DFT results

Formula	Symmetry	Functional	Remark	Bulk modulus [GPa]	measured
Cr$_{4}$AuGeC$_{2}$	P-6m2, No. 187	DFT (PBEsol)	-	222	-
Ga6AlN3P4	R3m	PET-OMat-S (machine-learned potential)	-	93	-
TaCrNb$_{2}$C$_{4}$	C2/m, No. 12	MACE-MPA-0 (machine-learned potential)	-	303	-
PdPbF$_{6}$	R-3m, No. 166	DFT (PBEsol)	-	65	-
CuZn$_{2}$P$_{2}$O$_{8}$	P-1, No. 2	MACE-MPA-0 (machine-learned potential)	-	78	-
B2 USb	-	DFT (r2SCAN)	-	81	bulk modulus = 84 GPa (8-coordinate, high-pressure phase)
Mg$_{5}$CoNi$_{2}$O$_{8}$	P4/mmm, No. 123	DFT (r2SCAN)	not the ground state	182	-
CaZnGe	P6$_{3}$/mmc, No. 194	hybrid DFT (HSE06)	-	53	-
V3Mn3Ge2	Pmm2	MACE-MPA-0 (machine-learned potential)	-	126	-
Ag$_{7}$Cu	R-3m, No. 166	PET-OMat-S (machine-learned potential)	-	90	-
NaIn$_{2}$Br$_{3}$	Immm, No. 71	GAM	-	15	-
YGe2	I41/amd	DFT (r2SCAN)	-	77	-